Compound & Space group & Case & Functional & Remark & Stiffness matrix element C11 [GPa] & Stiffness matrix element C12 [GPa] & Stiffness matrix element C13 [GPa] & Stiffness matrix element C33 [GPa] & Stiffness matrix element C44 [GPa] \\
\hline
Ru$_{7}$Ir & P4/mmm & - & SevenNet-0 (machine-learned potential) & doubtful: it relaxed to a cell whose proportions differ from the given one's by over 8% & 367.4 & 269.7 & 325.8 & 407.2 & 60.32 \\
PbPtN & P4$_{2}$/mmc & - & SevenNet-l3i5 (machine-learned potential) & - & 199.9 & 120.5 & 59.65 & 79.28 & -12.75 \\
AgCrRh$_{2}$ & P4/mmm & on the lattice of MgCrRh2 & r2SCAN & doubtful: a control may not isolate what it is meant to, or may not be quite as described & 177.2 & 226.4 & 196.1 & 219.4 & 122.1 \\
Fe$_{3}$Al$_{4}$ & I4/mmm & - & r2SCAN & doubtful: the cell is unstable against strain in DFT & 69.20 & 147.7 & 86.78 & 181.6 & 113.9 \\